First-principles data

RuRh4Al5 in P4/mmm by r2SCAN meta-GGA → spectral width of the hyperbolic regime 0.00 eV, mean imaginary dielectric constant ε₂ due to interband transitions at wavelengths of 800 to 2500 nm 24
orthorhombic Sr2RhIrGa4 in Amm2 by r2SCAN meta-GGA → spectral width of the hyperbolic regime 0.00 eV, mean imaginary dielectric constant ε₂ due to interband transitions at wavelengths of 800 to 2500 nm 30